{"formula": "ordered Y3GeTe0.5Se1.5", "sg": "C2/m, no. 12", "xc": "r²SCAN+rVV10", "absorptive part of the interband relative permittivity at 0.5 eV": 5.9, "absorptive part of the interband relative permittivity at 0.75 eV": 12, "absorptive part of the interband relative permittivity at 1 eV": 4.6, "absorptive part of the interband relative permittivity at 1.25 eV": 5.3, "absorptive part of the interband relative permittivity at 1.5 eV": 7.2, "absorptive part of the interband relative permittivity at 2 eV": 8.2}